| crystal | space group | method | remark | largest atomic moment [μB] | magnetisation [T] | size of the spin polarisation at Fermi level [%] | lead of parallel spins over the best other order [meV per magnetic atom] |
|---|---|---|---|---|---|---|---|
| intermetallic Sc2MgHf | Pmm2, #25 | DFT (r2SCAN) | the magnetic order is undecided | 0.49 | 0.00 | 0.00 | -3 |